Calculated properties

r2SCAN+U predicts that OsTi4La7O21 (P3c1, no. 158) has a max. atomic moment of 1.27 Bohr magnetons, a saturation magnetization of 0.00 T and a lowest energy among non-FM spin configurations, referenced to FM of -18 meV per magnetic atom.
r2SCAN+U predicts that FeMn2LaSr2O9 (P-3c1, no. 165) has a max. atomic moment of 3.88 Bohr magnetons, a saturation magnetization of 0.00 T and a lowest energy among non-FM spin configurations, referenced to FM of -6 meV per magnetic atom.